First-principles data

| Formula | Case | Method | Remark | Quadrupole coupling C_Q of ⁶⁷Zn [MHz] | Field-gradient asymmetry η |
|---|---|---|---|---|---|
| amorphous InGaZnO₄ (a-InGaZnO₄) | Zn atom (bonded to 5 O; 2.77 Å from the defect) at interstitial H (charge +1; as a hydroxyl; nearest metals Ga at 2.4 Å, Zn at 2.5 Å, Zn at 2.7 Å, Zn at 2.8 Å and Ga at 3.0 Å) | r2SCAN | such values missed their lab check; a learned potential made the glass | -33.7 | 0.20 |